Task: estimate the DFT-r2SCAN result for Co3Bi on amorphous ZrO2 (remark: a learned potential made the glass; this method failed a lab check: effective work function on HfO₂).
Answer: Φ_m,eff 4.362 eV

Q: What does DFT-r2SCAN give for the crystalline HfAlC2/ZrO2 interface, with 2 interfacial O atoms per nm² (remark: a learned potential made the glass; this method failed its lab check)?
A: The Φ_m,eff is 3.506 eV.

Task: estimate the r2SCAN+rVV10 with HSE06 band edges result for the cubic CuCl(110)/cubic AlP(110) interface (remark: this method missed its lab check).
Answer: valence-band edge of CuCl above that of AlP 0.01 eV and conduction-band edge of CuCl above that of AlP 0.11 eV

Q: What does r2SCAN+rVV10 give for Tl(0001) on YAlO3(001) (orthorhombic perovskite structure) (remark: this method failed a lab check: a work of adhesion's change between two substrates)?
A: The ideal work of separation (W_sep) is 0.56 J/m², the effective work of adhesion min(W_sep, 2γ_metal) is 0.56 J/m² and the Young–Dupré contact angle is 79 degrees.